DFT results

| Crystal | Symmetry | System | Theory | Density of electronic states g(E) within roughly 0.4 eV on either side of the Fermi level [states/eV per atom] |
|---|---|---|---|---|
| tetragonal Hf2Si (hafnium silicide) | I4/mcm | substitutional Pd on the Hf site, 1 in every 16 substituted | BLYP | 0.586 |